formula  system  theory  remark  result
p(2×1)-O/Mo(110) (0.5 ML, threefold hollow)  surface Mo atom (bonded to O and 10 Mo, and to N of the adsorbate; 1.1 Å below the adsorbate-free surface's top heavy atom; one of 2 alike) beside intact adsorbed NH2, adsorption density 0.89 nm⁻²  r2SCAN ΔSCF on r2SCAN+rVV10 geometries  -  Mo 3d5/2 BE (vs. EF, one-point calibration to experiment) 228.14 eV; Mo 3d5/2 core-level shift with respect to the substrate line 0.25 eV; initial-state contribution to the Mo 3d5/2 core-level shift relative to the substrate peak 0.35 eV; ΔBE_final(Mo 3d5/2) vs. substrate peak -0.10 eV
Rh(111) (clean surface)  Mo atom (in F5Mo; bonded to 5 F, and to Rh of the surface) of the adsorbed product of the step MoF6 → MoF5* + F*, adsorption density 1.01 nm⁻²  RPBE ΔSCF on r2SCAN+rVV10 geometries  its lab check passed, but had no case like this; its calibration, in a metal, may not carry over; the product may have lower forms; less sure for a transition metal in a compound  Mo 3d5/2 BE (vs. EF, one-point calibration to experiment) 230.25 eV